According to rigid-ion Morse (force field), MgZnO₂ (P3m1) has a structural energy difference relative to the Pmc21 form of 1.28 meV/atom.